Calculated properties

## fcc Ti
PBEsol results
density of electronic states g(E) within roughly 0.2 eV on either side of the Fermi level: 1.646 states/eV per atom
average band velocity magnitude at EF: 3.562 10⁵ m/s

## orthorhombic PdNiInSb (space group Pmn21), (100) slab, 7.3-Å-thick slab
r2SCAN results
density of electronic states g(E) within roughly 0.2 eV on either side of the Fermi level: 0.416 states/eV per atom

## orthorhombic WCrSi4 (space group Cmmm), (100) slab, 8.9-Å-thick slab
LDA results
remark: doubtful
density of electronic states g(E) within roughly 0.2 eV on either side of the Fermi level: 0.629 states/eV per atom

## Co2NiSi6 (space group Immm)
PW91 results
density of electronic states g(E) within roughly 0.2 eV on either side of the Fermi level: 0.222 states/eV per atom

## cubic NiSiAs (space group F-43m)
r2SCAN results
density of electronic states g(E) within roughly 0.2 eV on either side of the Fermi level: 0.516 states/eV per atom
average band velocity magnitude at EF: 6.292 10⁵ m/s

## CoNiGeSi3, (11-20) film, about 8 Å thick, with Pd for the outermost Co
PBE results
density of electronic states g(E) within roughly 0.2 eV on either side of the Fermi level: 0.239 states/eV per atom

## orthorhombic Nb3CN2 (space group Immm), (001) slab, 9.5-Å-thick slab
PBE results
density of electronic states g(E) within roughly 0.2 eV on either side of the Fermi level: 0.479 states/eV per atom

## orthorhombic PtSi (space group Pnma), (001) surface, 11.8 Å film
PBEsol results
density of electronic states g(E) within roughly 0.2 eV on either side of the Fermi level: 0.280 states/eV per atom

## rhombohedral Li4Ag2InBi (space group R3m), (11-20) slab, 7.0-Å-thick slab
PBEsol results
density of electronic states g(E) within roughly 0.2 eV on either side of the Fermi level: 0.293 states/eV per atom

## fluorite-type PtSn2, (111) slab, 3.7-Å-thick slab
PBE results
density of electronic states g(E) within roughly 0.2 eV on either side of the Fermi level: 0.717 states/eV per atom

## hexagonal Cs2GeCS (space group P-6m2)
PBE results
remark: doubtful
density of electronic states g(E) within roughly 0.2 eV on either side of the Fermi level: 0.589 states/eV per atom

## rhombohedral Mn4Cu (space group R-3m), (10-11) slab, 8.5-Å-thick slab
r2SCAN results
remark: doubtful
density of electronic states g(E) within roughly 0.2 eV on either side of the Fermi level: 1.175 states/eV per atom